compound & case & theory & remark & Arrhenius E$_a$ for molecular desorption at 400 °C [eV] & log10 of the first-order rate constant for molecular desorption in s⁻¹ at 250 °C & log10 of the first-order rate constant for molecular desorption in s⁻¹ at 400 °C & log10 of the first-order rate constant for molecular desorption in s⁻¹ at 550 °C \\
\hline
amorphous HfO$_2$ with 6.7×10¹⁴ OH/cm² & MoO2Cl2 adsorbed on a full inhibitor layer of 3-hexyne (bound by hexyne + H* → C6H11*; 2.5 per nm²), less one molecule per cell,, 1.19 nm² periodic slab model & transition-state theory on optB88-vdW//r2SCAN+rVV10 & not checked against measurements; one patch of a glass that a learned potential made; with estimated vibrations & 0.99 & 8.4 & 10.5 & 11.9 \\